Simulation summary

## Li₃YSc₂S₃Te₃ [P31m, no. 157]
DFT-HSE06 results
calculated minimum direct band gap: 2.529 eV

## CdCu₂GeTeSe₃ [Cm, no. 8]
DFT (LDA) results
atomic volume: 24 Å3/atom